First-principles data

r2SCAN gives a neutral O vacancy in Li3SrNb4O12 (Im-3) (40-atom cell) a mean outward shift of the defect site's first shell of neighbours of 0.096 Å and a largest shift of a host atom of 0.197 Å.

r2SCAN gives neutral Te_Se (site 3 of 4) in Zn2MgSe2Te (P3m1) (periodic cell with 48 atoms) a mean outward shift of the defect site's first shell of neighbours of 0.140 Å and a largest shift of a host atom of 0.143 Å.

r2SCAN predicts that neutral V_Cd (site 2 of 3) in Hg3Cd3SeTe5 (P3m1) (periodic cell with 36 atoms) has a mean outward shift of the defect site's first shell of neighbours of -0.227 Å and a largest shift of a host atom of 0.251 Å.

r2SCAN+rVV10 gives a neutral Se vacancy (site 2 of 4) in HfSnPt2Se8 (C2/m) (24-atom cell) a mean outward shift of the defect site's first shell of neighbours of -0.183 Å and a largest shift of a host atom of 1.150 Å.